First-principles data

Pd2SiGe2 (Cm); r2SCAN meta-GGA (remark: without LO-TO splitting); highest optical phonon frequency at Γ 355 cm^-1
Cd2Cl3Br (Pmm2); r2SCAN+D3(BJ) (remark: without LO-TO splitting); highest optical phonon frequency at Γ 245 cm^-1
W3MoRh2 (Fmm2, #42); PET-MAD-S 1.6 (machine-learned potential) (remark: without LO-TO splitting); highest optical phonon frequency at Γ 349 cm^-1
Ir5Al4Ge (P4/mmm, #123), uniaxial [110] strain of +2%; r2SCAN meta-GGA (remark: doubtful: the k-mesh, or the interpolation on it, may be too coarse; without LO-TO splitting); highest optical phonon frequency at Γ 438 cm^-1
YLiSTe (R-3m); r2SCAN meta-GGA (remark: without LO-TO splitting); highest optical phonon frequency at Γ 320 cm^-1
CaCdAl8O14 (C2, #5), uniaxial [010] strain of -0.75%; DFT (PBEsol) (remark: without LO-TO splitting); highest optical phonon frequency at Γ 913 cm^-1
CrB-type NbB (Cmcm, #63), -0.8% (001) biaxial strain; r2SCAN meta-GGA (remark: without LO-TO splitting); highest optical phonon frequency at Γ 592 cm^-1
AgBrCl (P2_1/m, #11), uniaxial [010] strain of +1%; HSE06+D3(BJ) (remark: without LO-TO splitting); highest optical phonon frequency at Γ 242 cm^-1
AlGaSnI6 (R3, #146), uniaxial [1-100] strain of +0.5%; HSE06+D3(BJ) (remark: without LO-TO splitting); highest optical phonon frequency at Γ 385 cm^-1
MgRhZn (Amm2, #38), +2% (100) biaxial strain; PET-OMAD-S (machine-learned potential) (remark: without LO-TO splitting); highest optical phonon frequency at Γ 328 cm^-1
AlInO2 (I4mm, #107), uniaxial [110] strain of +2%; r2SCAN meta-GGA (remark: without LO-TO splitting); highest optical phonon frequency at Γ 625 cm^-1
Pt8Co2ZnHg (I4/mmm, #139); MACE-MPA-0 (machine-learned potential) (remark: without LO-TO splitting); highest optical phonon frequency at Γ 207 cm^-1